Calculated properties

gaseous WO2(OH)(OtBu)⁻, doublet, anion of: (tert-butoxo)(hydroxo)dioxotungsten by ωB97X-D3(BJ) -> shortest distance from the central tungsten atom to a ligand oxygen atom 1.743 Å, largest W–O separation between centre and ligand 1.987 Å, smallest O–W–O bond angle 81 °, widest angle at tungsten between two W–O bonds 115 °